| compound | system | theory | remark | result |
|---|---|---|---|---|
| MoO2Cl2* → MoO2Cl* + Cl* on H-precovered, Si-terminated Mo3Si(110) (14.8 H/nm²) | slab area 1.35 × 10⁻¹⁴ cm² per cell | r2SCAN+rVV10//rev-vdW-DF2 | the same calculation in rev-vdW-DF2 missed its lab check on clean surfaces' barriers; the layer rearranges into a higher form than its reference, and a lower one may exist; an adsorbed state may be short-lived | activation barrier from the adsorbed reactant 0.52 eV |
| (101) face of α-cristobalite (SiO2) bearing 4.9 single silanols (≡Si–OH) per square nanometre | reaction O-SiCl3* + OH → O-SiCl2(OH)* + Cl (ligand's substitution by a radical; following O-H* + SiCl4 → O-SiCl3* + HCl; the grafted Si is bonded to one O of the surface), simulation box cross-sectional area: 1.63 nm2 | HSE06-D3(BJ)//r2SCAN+rVV10 | - | lowest unoccupied level of the slab (after the step, with any gaseous product gone, relative to vacuum) -1.48 eV |
| CHCCHC(ads) → CHCCH(ads) + C(ads) on Rh(100) | - | RPBE//rev-vdW-DF2 | not checked against measurements | reaction energy (each species adsorbed separately) -0.29 eV |
| Ge DB with Ge_2O backbonding near the GeO2/Ge(001) interface | 0.9 Å into the Ge from interface 1, total charge 0, reaction: Ge• + NH3 → Ge-NH2 + H | HSE06 | one path at one site in one model; the dangling bond's spin starts on another atom; the bonds that change differ from those named; the released atom ends up bonded, not free; not checked against measurements | forward barrier 1.79 eV; reverse barrier 0.25 eV; reaction energy (final less initial state) 1.54 eV |
| slab of Ge(111) whose top-layer atoms are each capped with one H | etch step (*Ge)GeH2F + HF(g) → *GeH + GeH2F2(g) (HF breaking the last Ge-Ge back bond), simulation box with 1.25 nm² in-plane area | transition-state theory on rev-vdW-DF2//r2SCAN+rVV10 | r2SCAN+rVV10 missed its lab check on barriers | log10 of the rate of crossing the barrier in s⁻¹ (from the gas at 1 Torr, per free site, 25 °C) -17.4; log10 of the rate of crossing the barrier in s⁻¹ (from the gas at 1 Torr, per free site, 250 °C) -8.8; log10 of the rate of crossing the barrier in s⁻¹ (from the gas at 1 Torr, per free site, 600 °C) -4.1; log10 of the rate constant of crossing the barrier in s⁻¹ (from the adsorbed state, 25 °C) -13.7; log10 of the rate constant of crossing the barrier in s⁻¹ (from the adsorbed state, 250 °C) -2.7; log10 of the rate constant of crossing the barrier in s⁻¹ (from the adsorbed state, 600 °C) 3.2 |
| the aqueous reaction CH3C(O)OOH + SiF2(OH)(CH2SiH3) → CH3COOH + SiF2(OH)(OCH2SiH3) | undissociated molecules at 1 mol/L in pure water, no explicit solvent | PBE0-D3(BJ)/SMD//B3LYP-D4 | checked against only a few measurements | Gibbs energy of reaction at 25 °C -289.9 kJ/mol |
| uncovered hexagonal La2O3(0001) | band of the La-O stretch of O bonded to La and Mo (mixed with the antisymmetric La-O stretch of O bonded to three La and Mo; the lower in wavenumber of 2 such; 2 modes per cell) at the reacting site after the step MoO2Cl2 → MoO2Cl* + Cl*, computational cell 1.2 nm² in area | r2SCAN+rVV10 | such values missed their lab check in r2SCAN+rVV10; the product may have lower forms | harmonic wavenumber of the band's lowest mode 318 cm-1; harmonic wavenumber of the band's highest mode 326 cm-1 |
| monoclinic hafnium(IV) oxide | Ag substitutional on Hf, charge +1, atom: O with 3 Hf at 2.06 to 2.12 Å, 2.8 Å from the defect | PBEsol ΔSCF on r2SCAN geometries | such values missed their lab check | core-level O 1s binding-energy shift (relative to the same site in the perfect crystal) -0.50 eV; core-level O 1s binding-energy shift (relative to the mean over O's sites in the perfect crystal) -0.26 eV |
| clean Ta(110) surface | Mo atom (in C5MoO5; bonded to 5 C, and to 2 Ta of the surface) of the adsorbed product of the step Mo(CO)6 → Mo(CO)5* + CO*, 0.81 nm⁻² coverage | r2SCAN+rVV10 | the product may have lower forms | shortest bond length Mo-C 1.99 Å; longest bond length Mo-C 2.29 Å; shortest bond length Mo-Ta (to the surface) 2.72 Å; longest bond length Mo-Ta (to the surface) 2.83 Å; height above the adsorbate-free surface's top heavy atom 2.2 Å |
| Ti in place of one N atom in the top plane of the TiN(100) surface | Ti relaxes off the site | RPBE on rescaled rev-vdW-DF2 geometries | the same calculation in rev-vdW-DF2 missed its lab check on pure metals; magnetic, but relaxed without spin; metastable, as the impurity lies lower away from the site; reference state: run without spin, though it may be magnetic | segregation energy (from the like site 4.3 Å deep, negative if this site is favored) -3.85 eV |
| CH3CH2OH* → CH3CH2O* + H* on Cp-precovered Ir(111) (1.9 Cp/nm²) | slab area 1.61 × 10⁻¹⁴ cm² per cell | harmonic transition-state theory on optB88-vdW//rev-vdW-DF2 | the same calculation in rev-vdW-DF2 missed its lab check on clean surfaces' barriers; the layer has a lower arrangement that the search missed; any barrier to entering the layer is left out | log10 of the reaction probability per collision from the gas (300 °C, if the layer doesn't block it) -2.5 |
| InGaZnO4 in a low-density amorphous state at 5.24 g/cm³ | O atom (bonded to 1 In and 2 Ga; 3.00 Å from the defect) at an O vacancy with one H 2.1 Å away (charge -1; as H on metal; the missing O was bonded to 2 Ga and 1 Zn; the metals nearest to the vacant site are Ga at 1.4 Å, Ga at 1.4 Å, Zn at 1.9 Å, Ga at 3.8 Å and In at 3.8 Å) | HSE06 on r2SCAN geometries | such values missed their lab check; a learned potential made the glass; metals trap two of the electrons, and in HSE06 such forms are almost never as stable as charge +1 | quadrupole coupling C_Q of ¹⁷O 4.36 MHz |